DFT results

O(2×2)/Ru(0001) surface with hcp-site O at 1/4 ML coverage, C atom (bonded to 3 H and Si) of intact adsorbed SiMeCl3, θ = 0.99 nm⁻²; PBEsol ΔSCF on r²SCAN+rVV10 geometries (remark: its lab check passed, but had no case like this; at best metastable, as a reacted form is lower); core-level C 1s binding energy (from the Fermi level, calibrated to one measured line): 284.68 eV
(101)-oriented α-cristobalite SiO2 with a single-silanol surface concentration of 4.9 × 10¹⁴ cm⁻², C atom (in C8H21N2Sn; bonded to 3 H and N; one of 4 alike) of the adsorbed product of the step O-H* + Sn(tBu)(NMe2)3 → O-Sn(tBu)(NMe2)2* + HNMe2, θ = 0.61 nm⁻²; r²SCAN ΔSCF on r²SCAN+rVV10 geometries (remark: its lab check passed, but had no case like this; the product may have lower forms); core-level C 1s binding energy (from the vacuum level of the adsorbate-free surface, calibrated to one measured line): 291.39 eV
hydroxylated α-Al2O3(0001) surface with 15.3 bridging OH groups per nm², C atom (in a molecule with no bond to the surface; bonded to 2 O and C) of intact adsorbed EtCOOH, θ = 0.73 nm⁻²; HSE06 ΔSCF on r²SCAN+rVV10 geometries (remark: less sure, as electrons probably drifted into a level that the hole pulls down); core-level C 1s binding energy (from the vacuum level of the adsorbate-free surface, calibrated to one measured line): 293.71 eV
hydroxylated (001) face of anatase-phase TiO2 bearing 4.7 terminal OH groups per square nanometer, C atom (bonded to 2 N, and to Ti of the surface) of intact adsorbed 1,3-dimethylimidazol-2-ylidene, θ = 0.78 nm⁻²; PBEsol ΔSCF on r²SCAN+rVV10 geometries (remark: the real surface's full reconstruction is left out; at best metastable, as a reacted form is lower); core-level C 1s binding energy (from the vacuum level of the adsorbate-free surface, calibrated to one measured line): 291.08 eV
fluorine-passivated Si(100)-2×1 surface with a single F on every dimer atom, C atom (bonded to 3 H and C; one of 3 alike) of intact adsorbed AlEt3, θ = 0.85 nm⁻²; HSE06 ΔSCF on r²SCAN+rVV10 geometries (remark: its lab check passed, but had no case like this; at best metastable, as a reacted form is lower); core-level C 1s binding energy (from the vacuum level of the adsorbate-free surface, calibrated to one measured line): 289.37 eV
monoclinic HfO2(001) hydroxylated to 7.6 bridged OH groups/nm², C atom (bonded to H and 2 C; one of 3 alike) of intact adsorbed HfCp(NMe2)3, θ = 0.95 nm⁻²; HSE06 ΔSCF on r²SCAN+rVV10 geometries (remark: its lab check passed, but had no case like this; partly dissociated, with a bond stretched by over 18%; at best metastable, as a reacted form is lower); core-level C 1s binding energy (from the vacuum level of the adsorbate-free surface, calibrated to one measured line): 288.50 eV
bare monoclinic ZrO2(-111), C atom (bonded to 2 H, C and Zn, and to Zr of the surface) of intact adsorbed ZnEt2, coverage 0.75 per nm²; r²SCAN ΔSCF on r²SCAN+rVV10 geometries (remark: its lab check passed, but had no case like this); core-level C 1s binding energy (from the vacuum level of the adsorbate-free surface, calibrated to one measured line): 288.52 eV
bare (0001) face of beta-Si3N4, C atom (bonded to 3 H and Si; one of 3 alike) of intact adsorbed SiMe4, θ = 0.67 nm⁻²; HSE06 ΔSCF on r²SCAN+rVV10 geometries (remark: its lab check passed, but had no case like this; the surface is metastable, as it has a lower form; at best metastable, as a reacted form is lower); core-level C 1s binding energy (from the vacuum level of the adsorbate-free surface, calibrated to one measured line): 290.21 eV
clean W(110), C atom (bonded to 2 H, C and Al, and to W of the surface; C-C 1.53 Å, C-Al 1.99 Å, C-surface W 2.77 Å; one of 2 alike) of intact adsorbed AlEt3, θ = 0.88 nm⁻²; r²SCAN ΔSCF on r²SCAN+rVV10 geometries (remark: its lab check passed, but had no case like this; at best metastable, as a reacted form is lower); core-level C 1s binding energy (from the Fermi level, calibrated to one measured line): 283.52 eV